Calculated properties

According to DFT-r2SCAN, GaCuIrMg3Y3 in No. 174 has a mean Bader charge (Y) of 1.54 e, a mean Bader charge (Mg) of 1.33 e, a mean Bader charge (Ir) of -3.28 e, a mean Bader charge (Cu) of -2.99 e and a mean Bader charge (Ga) of -2.34 e.
According to DFT-r2SCAN, Ni2ScSi2 in No. 139 has a mean Bader charge (Sc) of 1.63 e, a mean Bader charge (Ni) of -0.63 e and a mean Bader charge (Si) of -0.18 e.